Bi₂InO₄Br [P4/mmm] / r²SCAN / energy above hull 18 meV/atom / cohesive energy 3.91 eV/atom / density 8.31 g/cm³ / formation energy with spin-orbit coupling -1.343 eV/atom
La₂Pt₃AgAl₄ [P-4m2] / r²SCAN / colour CIELAB (L*) 80 / colour CIELAB (a*) 3 / colour CIELAB (b*) 5 / colour CIELAB (C*) 5